the gas-phase dissociative electron attachment e⁻ + Ru(Me-amd)(CO) → Ru(Me-amd)⁻ + CO, Me-amd: N,N'-dimethylacetamidinato by r2SCAN-D4//ωB97X-D3(BJ) (remark: not checked against measurements) -> thermochemical threshold at 0 K 2.36 eV